Computed values

CaCu4In8 (C2/m), neutral In monovacancy (site 4 of 4), 26-atom cell
functional: r2SCAN meta-GGA
mean outward relaxation of the nearest neighbours around the defect: -0.127 Å
greatest distance moved by any host atom: 0.547 Å

Ta3W5C3N5 (Pm), neutral N monovacancy (site 1 of 5), 32-atom cell
functional: r2SCAN meta-GGA
mean outward relaxation of the nearest neighbours around the defect: -0.112 Å
greatest distance moved by any host atom: 0.192 Å

In6P5As (Pmm2), neutral P monovacancy (site 1 of 3), 24-atom cell
functional: r2SCAN meta-GGA
mean outward relaxation of the nearest neighbours around the defect: -0.213 Å
greatest distance moved by any host atom: 0.335 Å

ordered HfS0.25Se1.25Te0.5 (P3m1), neutral Hf monovacancy (site 2 of 4), 36-atom cell
functional: r²SCAN+D3(BJ)
mean outward relaxation of the nearest neighbours around the defect: 0.331 Å
greatest distance moved by any host atom: 0.796 Å

Ag2PbSnCl6 (R3), neutral Ag vacancy (site 1 of 2), 30-atom cell
functional: r2SCAN meta-GGA
mean outward relaxation of the nearest neighbours around the defect: 0.149 Å
greatest distance moved by any host atom: 0.450 Å

BaZn2GeSi (I4mm), neutral Si antisite on the Zn site, 25-atom cell
functional: r2SCAN meta-GGA
mean outward relaxation of the nearest neighbours around the defect: -0.037 Å
greatest distance moved by any host atom: 0.070 Å

ordered TiMoS2.5Te1.5 (P3m1), neutral S monovacancy (site 4 of 5), 36-atom cell
functional: r²SCAN+rVV10
mean outward relaxation of the nearest neighbours around the defect: 0.272 Å
greatest distance moved by any host atom: 0.408 Å

HfTi4N4 (I4/m), neutral Ti monovacancy, 36-atom cell
functional: r2SCAN meta-GGA
mean outward relaxation of the nearest neighbours around the defect: 0.067 Å
greatest distance moved by any host atom: 0.110 Å

Ba3In3Ga2 (P6_3/mmc), neutral Ba monovacancy (14-fold site), 32-atom cell
functional: r2SCAN meta-GGA
mean outward relaxation of the nearest neighbours around the defect: -0.064 Å
greatest distance moved by any host atom: 0.451 Å

ZrIrPdAl (F-43m), neutral Zr-on-Pd antisite, 32-atom cell
functional: r2SCAN meta-GGA
mean outward relaxation of the nearest neighbours around the defect: 0.065 Å
greatest distance moved by any host atom: 0.077 Å

Ca2Pd4ZnSb3 (P-4m2), neutral Pd monovacancy (site 1 of 3), 30-atom cell
functional: r2SCAN meta-GGA
mean outward relaxation of the nearest neighbours around the defect: -0.112 Å
greatest distance moved by any host atom: 0.122 Å

Sc2Se (P-3m1), neutral Sc vacancy, 27-atom cell
functional: r2SCAN meta-GGA
mean outward relaxation of the nearest neighbours around the defect: -0.135 Å
greatest distance moved by any host atom: 0.214 Å